Calculated properties

rev-vdW-DF2 gives the reaction NiCp(NO)* → Ni(cyclo[CCHCHCHCH])(NO)* + H* on Al/Ni-terminated NiAl(110) precovered with 22.4 Ni per nm² (slab area 0.94 × 10⁻¹⁴ cm² per cell) (remark: this method missed its lab check on clean surfaces' barriers; the surface itself rearranges; the layer rearranges into a higher form than its reference, and a lower one may exist; it binds differently on the clean surface) an energy of the transition state less that on the clean surface, both relative to the gas of -2.06 eV.
rev-vdW-DF2 predicts that the band of the antisymmetric Si-C stretch of C bonded to four Si (mixed with the rock of SiH3 bonded to C; the lower in wavenumber of 2 such; 2 modes per cell) at the reacting site after the step Si2H6(g) → SiH3* + SiH3* (at the two atoms of one dimer (bare Si and bare C)) on Si(001)-2×1 with adsorbed H on all spectator sites (computational cell 2.4 nm² in area) (remark: the product may have lower forms; less sure, as it couples to atoms that were held) has a harmonic wavenumber (intensity-weighted mean) of 518 cm-1.
optB88-vdW//rev-vdW-DF2 predicts that CH3CH2OH* on CO-precovered Mo(110), 10.7 CO nm⁻² (slab area 1.12 × 10⁻¹⁴ cm² per cell) (remark: the same calculation in rev-vdW-DF2 missed its lab check on clean surfaces) has an adsorption energy (negative if bound) of -0.46 eV and a change in adsorption energy from the clean surface (positive if weaker) of 0.50 eV.
HSE06//r2SCAN+rVV10 gives the removal of one surface atom as GeH4(g) on Ge(110), with one H on each top Ge atom, after adsorbing 8.8 H per nm² (1.36 nm² cell) (remark: not checked against measurements; a rebuilt layer, which a real surface needn't reach; an upper bound) a removal energy (at the easiest site found, with any ligands taken from the surface) of 1.09 eV.
r2SCAN on HSE06 geometries gives the Sc–N complex (Sc(Ga)–N(i)) in wurtzite gallium(III) nitride (charge 0, spin 1/2, about C1 symmetry, nucleus: Ga with 4 N at 1.91 to 1.96 Å, 4.39 Å from the atom with the most spin) a quadrupole coupling eQVzz/h of ⁶⁹Ga of 7.42 MHz and a net spin on the atom (in its Voronoi cell) of 0.003 electrons.
GGA-PBEsol predicts that the Co adatom on pseudomorphic 2 ML W/Ta(110) (remark: not checked against measurements; the added element's arrangement is assumed) has a hopping diffusion barrier in the easiest direction of 0.584 eV.
rev-vdW-DF2//r2SCAN+rVV10 predicts that the reaction HI(g) → I(surface) + 1/2 H2(g) on I-covered Al(100) at a coverage of 3.1 I atoms/nm², starting from the clean surface (periodic surface cell, 1.27 nm² in area) (remark: r2SCAN+rVV10 missed its lab check; a rebuilt layer, which a real surface needn't reach) has a mean reaction energy (from zero up to this coverage) of -1.41 eV.
HSE06 on r2SCAN geometries predicts that an H atom (neighbours In at 1.88 Å (which has 4 O), In at 1.95 Å (5 O); nearest O at 2.62 and 2.66 Å) at an O vacancy holding one H (charge +1; as H on metal; the missing O was bonded to 3 In; nearest metals In at 2.1 Å, In at 2.2 Å, In at 2.5 Å, Zn at 3.1 Å and Zn at 3.1 Å) in a-InZnO (In:Zn = 2:1) (remark: such values missed their lab check, which had only other elements; a learned potential made the glass) has a quadrupole coupling C_Q of ²H of 0.040 MHz and a field-gradient asymmetry η of 0.77.
transition-state theory on HSE06-D3(BJ)//r2SCAN+rVV10 gives the etch step F2(g) → F (on a further Ge) + F (on its neighbour Si and the site's own Ge), with the surface's Si-Ge (the named bond) parted (the first reaction of F2 near the Ge-Si back bond of (*Si)2(*SiF)GeF) on Si0.5Ge0.5(100)-(2×1), with one F on each dimer atom (near the site: one Si atom starts bonded to Si at 2.35, Ge at 2.39, Ge at 2.40, Ge at 2.40 Å, 1.22 nm² cell) (remark: r2SCAN+rVV10 missed its lab check on barriers; another bond may react more easily; one random arrangement of the alloy) a log10 of the rate of crossing the barrier in s⁻¹ (from the gas at 1 Torr, per free site, 25 °C) of 1.0, a log10 of the rate of crossing the barrier in s⁻¹ (from the gas at 1 Torr, per free site, 250 °C) of 1.9 and a log10 of the rate of crossing the barrier in s⁻¹ (from the gas at 1 Torr, per free site, 600 °C) of 2.6.
harmonic transition-state theory on r2SCAN+rVV10//rev-vdW-DF2 predicts that the reaction Ru(cyclo[C(CHCH3)CHCHCHCH])(dmpd)* → Ru(dmpd)* + cyclo[C(CHCH3)CHCHCHCH]* on Ru(0001) (dmpd: 2,4-dimethylpentadienyl) (remark: the same calculation in rev-vdW-DF2 missed its lab check on barriers) has a log10 of the backward rate constant in s⁻¹ (300 °C, per site at unit coverages) of 2.9.
binary-encounter-Bethe (BEB) theory on G0W0 levels//ωB97X-D3(BJ) predicts that gaseous SiHClBrI (name: bromochloroiodosilane) (remark: this method missed its lab check) has a peak total electron-impact ionization cross section of 16.2 Å².
rev-vdW-DF2 gives the band of the Si-N stretch of NH2 bonded to Si (mixed with the motion of the slab's own bonds; 7 modes per cell) at the reacting site before the step N-H* + MoF6 → N-MoF5* + HF on β-Si3N4(0001) with 6.0 NH2 and 6.0 NH per nm² (1.5 nm² cell) (remark: such values missed their lab check in r2SCAN+rVV10; other bonds also changed, which the equation doesn't show) a harmonic wavenumber (intensity-weighted mean) of 809 cm-1.
ωB97M-V//r2SCAN+rVV10 predicts that the reaction AsH3(g) + CH3* → AsH2* + CH4(g) (exchange with a surface group; the molecule's H atom bonds to the surface group's C atom, and the rest of the molecule stays on the surface) at a surface In atom on otherwise clean InP(110) (a neighbouring P bears H, 1.47 nm² cell) (remark: not checked against measurements) has an activation barrier (from the adsorbed state) of 1.12 eV, a transition-state energy (relative to the separated reactants) of 0.38 eV and a reverse barrier (from the adsorbed products) of 1.76 eV.
r2SCAN on HSE06 geometries gives B on Si's site next to interstitial Li in alpha-quartz SiO2 (P3221) (charge +1, spin 1/2, about C1 symmetry, nucleus: Si with 4 O at 1.60 to 1.63 Å, 3.45 Å from the atom with the most spin) a net spin on the atom (in its Voronoi cell) of 0.000 electrons.
r2SCAN with a full core hole gives an O atom (neighbours Ga at 1.90 Å (which has 5 O), Zn at 1.99 Å (4 O), Zn at 2.01 Å (4 O), Zn at 2.03 Å (4 O)) in a-GaZnO (Ga:Zn = 2:1) (sample 6, generated by quenching, no defect introduced, smeared by 1 eV, energy axis anchored to the peak position measured for ZnO) (remark: such values missed their lab check; a learned potential made the glass) an onset of the O K-edge absorption (where the cross-section reaches 0.25 Mb) of 532.53 eV, a centroid of the O K-edge absorption (over 528 to 548 eV) of 538.93 eV, a peak energy of the O K-edge absorption (1st of 3 peaks) of 534.5 eV, a peak energy of the O K-edge absorption (2nd of 3 peaks) of 537.9 eV and a peak energy of the O K-edge absorption (3rd of 3 peaks) of 542.1 eV.
r2SCAN on r2SCAN+rVV10 geometries predicts that a surface O atom (bonded to 3 Zr, and to W of the adsorbate; 0.8 Å below the adsorbate-free surface's top heavy atom) beside intact adsorbed WF6 on ZrO2(-111) (monoclinic, hydroxylated, bridging OH at 4.5 nm⁻²) (adsorbed at a surface density of 0.75 × 10¹⁴ per cm²) (remark: a bond of the surface opens) has a Bader charge of O (ground state) of -1.23 e and a Bader charge of O (with the core hole, counting its charge) of -0.79 e.